According to PET-OMat-S (machine-learned potential), WN (P63mc) has an elastic stiffness c44 of 64.59 GPa, a Poisson's ratio from the Hill-averaged bulk and shear moduli of 0.361, a polycrystalline longitudinal sound velocity of 5.546 km/s, a transverse acoustic velocity v_T in polycrystalline form of 2.586 km/s and an elastic-constant Debye temperature T_D of 379.2 K.

According to PET-OMAD-S+D3(BJ) (machine-learned potential), Al4As3Sb (R3m) has an elastic stiffness c44 of 29.62 GPa, a Poisson's ratio from the Hill-averaged bulk and shear moduli of 0.289, a calculated Vickers hardness (empirical relation) of 4.911 GPa, a polycrystalline longitudinal sound velocity of 5.238 km/s, a transverse acoustic velocity v_T in polycrystalline form of 2.854 km/s and an elastic-constant Debye temperature T_D of 330.3 K.

At the GFN1-xTB (tight binding) level, As1 Ga2 P1 (P-4m2) shows an elastic stiffness c44 of 41.54 GPa, a Poisson's ratio from the Hill-averaged bulk and shear moduli of 0.274, a calculated Vickers hardness (empirical relation) of 5.040 GPa, a polycrystalline longitudinal sound velocity of 4.945 km/s, a transverse acoustic velocity v_T in polycrystalline form of 2.758 km/s and an elastic-constant Debye temperature T_D of 320.5 K.

According to CHGNet 0.3.0 (machine-learned potential), Li1 O2 V1 (P4/mmm) (remark: not the ground state) has an elastic stiffness c44 of 58.79 GPa and a Poisson's ratio from the Hill-averaged bulk and shear moduli of 0.376.